Calculated properties

Q: What does TASK on r²SCAN+rVV10 geometries give for 2H-MoSe2 (P63/mmc) with Nb on 3.12% of the Mo sites (5.0×10²⁰ cm⁻³) (bulk layered crystal, periodic array of neutral dopants, at the undoped r2SCAN+rVV10 lattice, no spin-orbit coupling) (remark: the same calculation in HSE06 missed its lab check; the sampled k-points may miss some valleys)?
A: The optical effective mass m*_opt of the dopant-free host with as many holes and a uniform neutralizing background is 0.950 m_e and the unscreened plasma energy of the pristine host with as many holes and a uniform compensating background charge is 0.856 eV.

Task: estimate the TASK on r²SCAN geometries result for 3C-SiC (F-43m) with Te on 0.926% of the C sites (4.5×10²⁰ cm⁻³) (periodic array of neutral dopants, at the undoped r2SCAN lattice, no spin-orbit coupling) (remark: the same calculation in HSE06 missed its lab check).
Answer: optical effective mass of the undoped host in the rigid-band approximation at the same electron concentration 0.327 m_e and bare plasma energy for the same number of electrons in the rigid bands of the undoped host 1.94 eV

Task: estimate the LAK on r²SCAN+rVV10 geometries result for 2H-WSe2 (space group P63/mmc) with Nb replacing 2% of the W atoms (3.2×10²⁰ cm⁻³) (bulk layered material, ordered neutral dopants, lattice constants fixed at pristine r2SCAN+rVV10 values, SOC neglected) (remark: the same calculation in HSE06 missed its lab check; the sampled k-points may miss some valleys).
Answer: optical effective mass m*_opt of the dopant-free host with as many holes and a uniform neutralizing background 0.828 m_e and unscreened plasma energy of the pristine host with as many holes and a uniform compensating background charge 0.733 eV

Q: What does DFT-r2SCAN give for cubic SiC (3C, F-43m) with 3.12% of the carbon atoms replaced by boron (1.5×10²¹ cm⁻³) (without spin-orbit coupling, periodic arrangement of neutral dopant atoms, undoped bulk r2SCAN cell dimensions) (remark: the same calculation in HSE06 missed its lab check)?
A: The rigid-band m*_opt of the dopant-free host at matched hole concentration is 0.711 m_e and the unscreened free-carrier plasma energy from rigid emptying of the undoped host's valence bands to the same hole concentration is 1.71 eV.

Task: estimate the LAK on r²SCAN+rVV10 geometries result for 2H-WSe2 (space group P63/mmc) with Nb replacing 4.17% of the W atoms (6.7×10²⁰ cm⁻³) (bulk layered material, ordered neutral dopants, lattice constants fixed at pristine r2SCAN+rVV10 values, SOC neglected) (remark: the same calculation in HSE06 missed its lab check; the sampled k-points may miss some valleys).
Answer: optical effective mass m*_opt of the dopant-free host with as many holes and a uniform neutralizing background 0.830 m_e and unscreened plasma energy of the pristine host with as many holes and a uniform compensating background charge 1.06 eV

Q: What does LAK on r²SCAN geometries give for SiGe (F-43m) at a substitutional Al doping level of 7.3×10²⁰ cm⁻³ (Si-site dopant fraction x = 3.12%) (ordered alloy supercell, periodic charge-neutral doping, pristine r2SCAN lattice constants, SOC not included) (remark: the same calculation in HSE06 missed its lab check)?
A: The rigid-band m*_opt of the dopant-free host at matched hole concentration is 0.334 m_e and the unscreened free-carrier plasma energy from rigid emptying of the undoped host's valence bands to the same hole concentration is 1.74 eV.

Task: estimate the DFT-r2SCAN result for SiGe (F-43m) with Sb on 0.926% of the Ge sites (2.2×10²⁰ cm⁻³) (ordered alloy, periodic array of neutral dopants, at the undoped r2SCAN lattice, no spin-orbit coupling) (remark: the same calculation in HSE06 missed its lab check).
Answer: optical effective mass of the undoped host in the rigid-band approximation at the same electron concentration 0.315 m_e and bare plasma energy for the same number of electrons in the rigid bands of the undoped host 0.974 eV

Q: What does TASK on r²SCAN geometries give for Sb-doped Si3Ge (P-4m2, 3.12% of Ge sites substituted, 3.8×10²⁰ cm⁻³) (ordered alloy supercell, periodic charge-neutral doping, pristine r2SCAN lattice constants, SOC not included) (remark: the same calculation in HSE06 missed its lab check)?
A: The optical effective mass of the undoped host in the rigid-band approximation at the same electron concentration is 0.433 m_e and the bare plasma energy for the same number of electrons in the rigid bands of the undoped host is 1.10 eV.